Simulation summary

Within harmonic transition-state theory on rev-vdW-DF2, the reaction Ti(CH3)Cl3* → Ti(CH3)Cl2* + Cl* on Al-terminated Al3Ti(110) precovered with 17.1 Al per nm² (1.4 nm² cell) (remark: this method missed its lab check on clean surfaces' barriers; DFT didn't follow the whole path; may be too fast, as any rise to the separated fragments isn't counted) is found to have a lg(k_fwd/s⁻¹) at 200 °C of 10.3, a lg(k_fwd/s⁻¹) at 300 °C of 10.5, a lg(k_fwd/s⁻¹) at 400 °C of 10.7 and a common logarithm of the reaction probability per molecule striking the surface from the gas at 300 °C of -1.6.

SiH3CH3* → SiH2CH3* + H* on Br-precovered, Si-terminated TaSi2(10-12) (7.9 Br/nm²) (1.53 nm² cell) was studied in harmonic transition-state theory on optB88-vdW//rev-vdW-DF2 (remark: the same calculation in rev-vdW-DF2 missed its lab check on clean surfaces' barriers; the surface itself rearranges; an adsorbed state may be short-lived; the layer has a lower arrangement that the search missed; the layer rearranges into a higher form than its reference, and a lower one may exist; may include a further rebuilding of the surface; only an estimate, as no saddle converged), where its lg(k_fwd/s⁻¹) at 200 °C equals -2.0, its lg(k_fwd/s⁻¹) at 300 °C equals 0.3 and its lg(k_fwd/s⁻¹) at 400 °C equals 1.9.

Within harmonic transition-state theory on RPBE//rev-vdW-DF2, RuOF4* → RuOF3* + F* on Ru(0001) already carrying 5.9 × 10¹⁴ CH3/cm² (1.02 nm² cell) (remark: the saddle has no imaginary mode on a rigid slab; may be too fast, as any rise to the separated fragments isn't counted) is found to have a lg(k_fwd/s⁻¹) at 200 °C of 9.0, a lg(k_fwd/s⁻¹) at 300 °C of 9.7 and a lg(k_fwd/s⁻¹) at 400 °C of 10.3.

Within harmonic transition-state theory on optB88-vdW//rev-vdW-DF2, Al(N(CH3)2)2(C5H5)_ads → Al(N(CH3)2)(C5H5)_ads + N(CH3)2_ads on the Al-terminated RuAl (100) surface (remark: the same calculation in rev-vdW-DF2 missed its lab check on barriers; an adsorbate's ring lies on the surface, and has nearly left its metal) is found to have a lg(k_fwd/s⁻¹) at 200 °C of 5.2, a lg(k_fwd/s⁻¹) at 300 °C of 6.6 and a lg(k_fwd/s⁻¹) at 400 °C of 7.7.

Within harmonic transition-state theory on optB88-vdW//rev-vdW-DF2, Mo(cyclo-C(CH2)CHCHCHCHCH)* → Mo* + cyclo-C(CH2)CHCHCHCHCH* on Mo(110) (remark: the same calculation in rev-vdW-DF2 missed its lab check on barriers; an adsorbate's ring lies on the surface, and has nearly left its metal) is found to have a lg(k_fwd/s⁻¹) at 200 °C of 6.3, a lg(k_fwd/s⁻¹) at 300 °C of 7.4 and a lg(k_fwd/s⁻¹) at 400 °C of 8.2.

Within harmonic transition-state theory on rev-vdW-DF2, the reaction SiH2I2* → SiHI2* + H* on Ru/Si-terminated CsCl-type RuSi(110) precovered with 7.2 Cl per nm² (0.97 nm² cell) (remark: this method missed its lab check on clean surfaces' barriers; the layer rearranges into a higher form than its reference, and a lower one may exist; an adsorbed state may be short-lived; the surface itself rearranges) is found to have a lg(k_fwd/s⁻¹) at 200 °C of 4.3, a lg(k_fwd/s⁻¹) at 300 °C of 5.7 and a lg(k_fwd/s⁻¹) at 400 °C of 6.8.

the reaction Ir(cod)(Cp)* → Ir(Cp)* + cod* on Ir(111) precovered with 5.6 CO per nm² (1.61 nm² cell, cod: 1,5-cyclooctadiene) was studied in harmonic transition-state theory on optB88-vdW//rev-vdW-DF2 (remark: the same calculation in rev-vdW-DF2 missed its lab check on clean surfaces' barriers; the barrier may be too high, as the path starts above the reactants' lowest state; DFT didn't follow the whole path; may be too fast, as any rise to the separated fragments isn't counted), where its lg(k_fwd/s⁻¹) at 200 °C equals -7.5, its lg(k_fwd/s⁻¹) at 300 °C equals -3.9, its lg(k_fwd/s⁻¹) at 400 °C equals -1.3 and its log10 of the unblocked reaction probability per gas-surface encounter at 300 °C (no blocking by the layer) equals -10.9.

Within harmonic transition-state theory on optB88-vdW//rev-vdW-DF2, the reaction CH3C(CH2)O* + O* → CH3C(CH)O* + OH* on W(110) (remark: the same calculation in rev-vdW-DF2 missed its lab check on barriers) is found to have a 200 °C forward rate constant per site at unit coverages, log10(k/s⁻¹) of -0.5, a 300 °C forward rate constant per site at unit coverages, log10(k/s⁻¹) of 1.9, a 400 °C forward rate constant per site at unit coverages, log10(k/s⁻¹) of 3.5 and a 300 °C reverse rate constant per site at unit coverages, log10(k/s⁻¹) of 8.3.